FeMn2Si [F-43m], no spin by r²SCAN => density 7.74 g/cm3, atomisation energy per atom 3.82 eV atom⁻¹, DOS at EF 1.34 per eV per atom
GaReGe [P4/nmm] by r²SCAN => density 12.60 g/cm3, atomisation energy per atom 4.79 eV atom⁻¹